At the r2SCAN meta-GGA level, Y2MnRu3 (P63/mmc) shows a mean atoms-in-molecules (AIM) charge on Y of 1.55 e, a mean atoms-in-molecules (AIM) charge on Mn of 0.21 e and a mean atoms-in-molecules (AIM) charge on Ru of -1.10 e.